GGA-PBEsol gives a neutral Zn vacancy (4-fold site) in Sr2Zn3Ga5 in P-4m2 (30-atom cell) a density of states within about 0.4 eV of the Fermi level of 0.348 states/eV per atom.
GGA-PBEsol predicts that a substitutional arsenic impurity at the silicon site (AsSi) in tetragonal CaZn2Si2 in I4/mmm (site fraction 1/10) has a density of states within about 0.4 eV of the Fermi level of 0.285 states/eV per atom.
r²SCAN predicts that a substitutional calcium impurity at the indium site (CaIn) in cubic PdIn in Pm-3m (site fraction 1/16) has a density of states within about 0.4 eV of the Fermi level of 0.334 states/eV per atom.
GGA-PBEsol predicts that tetragonal TaWCr2 in P4/mmm has a density of states within about 0.4 eV of the Fermi level of 0.614 states/eV per atom, a shear modulus (Hill average) of 112.6 GPa, a Young's modulus (Hill average) of 296.8 GPa, an elastic constant C11 of 411.7 GPa, an elastic constant C12 of 236.0 GPa and an elastic constant C13 of 165.5 GPa.
vdW-DF-cx gives a substitutional palladium impurity at the rhodium site (PdRh) in cubic NbRh3 in Pm-3m (4.17% Pd substitution) a density of states within about 0.4 eV of the Fermi level of 0.666 states/eV per atom.
r2SCAN+D3(BJ) predicts that Hf3Zr2S8Te2 in P-3m1 has a density of states within about 0.4 eV of the Fermi level of 0.191 states/eV per atom.
GGA-PBEsol gives a neutral Pd vacancy in CaLaPd2As2 in P-3m1 (24-atom cell) a density of states within about 0.4 eV of the Fermi level of 0.373 states/eV per atom.
r2SCAN+SOC predicts that rhombohedral Nb2WMo4 in R3m has a density of states within about 0.4 eV of the Fermi level of 0.482 states/eV per atom.
rev-vdW-DF2 gives tetragonal Zr6Sn2O in P4/mnc a density of states within about 0.4 eV of the Fermi level of 0.701 states/eV per atom.
r2SCAN+D3(BJ) gives a substitutional bismuth impurity at the vanadium site (Bi_{V}) (site 2 of 2) in cubic Zr3V3C in Fd-3m (site fraction 1/12) a density of states within about 0.4 eV of the Fermi level of 1.124 states/eV per atom.
TASK predicts that a substitutional zinc impurity at the aluminum site (ZnAl) in trigonal Sr3ZrAl2O9 in P-3m1 (site fraction 1/4) has a density of states within about 0.4 eV of the Fermi level of 0.632 states/eV per atom.
optB88-vdW predicts that neutral interstitial germanium (Ge_{i}) in triclinic SnGe13 in P1 (supercell of 28 atoms) has a density of states within about 0.4 eV of the Fermi level of 0.162 states/eV per atom.
GGA-PBEsol gives P substituting for O (next to 1 Mo, 1 Ti and 1 V) in V2TiMoO8 in Immm (1 in 24) a density of states within about 0.4 eV of the Fermi level of 0.458 states/eV per atom, a spin polarisation near the Fermi level of 46.40 %, a net spin moment of the cell of 8.79 μB and a largest spin moment on one atom of 1.260 μB.
HSEsol predicts that rhombohedral BaCaPtAl in R3m has a density of states within about 0.4 eV of the Fermi level of 0.737 states/eV per atom.
HSE gives a substitutional silicon impurity at the antimony site (Si_{Sb}) in A15 V3Sb in Pm-3n (site fraction 1/8) a density of states within about 0.4 eV of the Fermi level of 0.440 states/eV per atom.
GGA-PBEsol predicts that a substitutional phosphorus impurity at the carbon site (PC) (site 1 of 4) in trigonal Hf5ZrC4N2 in P3m1 (site fraction 1/16) has a density of states within about 0.4 eV of the Fermi level of 0.196 states/eV per atom.
GAM gives a substitutional silver impurity at the palladium site (AgPd) (4-fold site) in orthorhombic Sr2PtPd3Si4 in C222 (site fraction 1/9) a density of states within about 0.4 eV of the Fermi level of 0.469 states/eV per atom.
r²SCAN predicts that monoclinic Zn2Cu2Sn3SiP8 in C2 has a density of states within about 0.4 eV of the Fermi level of 0.366 states/eV per atom and an energy of mixing from Zn4Sn3SiP8 and Cu4Sn3SiP8 in the C2 structure of 16.68 meV/atom.
HSE gives tetragonal Fe8Co7Ni in I4/mmm a density of states within about 0.4 eV of the Fermi level of 0.230 states/eV per atom, a spin polarisation near the Fermi level of -8.89 % and a largest spin moment on one atom of 3.398 μB.
optPBE-vdW gives neutral antisite nickel on the ruthenium sublattice (NiRu) in rhombohedral RuNi3Si4 in R3 (supercell of 32 atoms) a density of states within about 0.4 eV of the Fermi level of 0.308 states/eV per atom.
TM gives a (0001)-oriented surface of hexagonal Pt in P63/mmc (11.5 Å slab) a density of states within about 0.4 eV of the Fermi level of 1.659 states/eV per atom.
mBEEF gives a substitutional silver impurity at the magnesium site (AgMg) in hexagonal Ca5Mg in P-6m2 (site fraction 1/4) a density of states within about 0.4 eV of the Fermi level of 1.027 states/eV per atom.
GGA-PBEsol predicts that ZrWSi in Fmmm has a density of states within about 0.4 eV of the Fermi level of 0.473 states/eV per atom.
optB88-vdW predicts that a neutral vacant palladium site (VPd) (13-fold site) in tetragonal Y2Pd6B in P4/mmm (supercell of 36 atoms) has a density of states within about 0.4 eV of the Fermi level of 0.356 states/eV per atom.